Calculated properties

formula, space group, system, functional, remark, cell volume per atom [A^3/atom]
YZnPb, P6₃/mmc, -, r²SCAN, -, 24.1
InZnVF₆, P312, "AFM, alternating (0001) planes", r²SCAN, -, 16.1
MgCdBe₂Te₄, P3m1, -, r²SCAN, -, 28.3
SrPbH₆, R3̄, -, LDA, doubtful, 11.2
SrGeCl6, R-3m, -, HSE06, doubtful: it relaxed to a cell whose proportions differ from the given one's by over 8%, 33.5
NiPt₅Zn₄, P4/mmm, -, PBEsol, -, 13.8
TeAs₂, P3̄m1, at a pressure of 0.5 GPa, rev-vdW-DF2, -, 24.8
CoPd5, R32, -2% biaxial strain in the (0001) plane, PBEsol, -, 13.8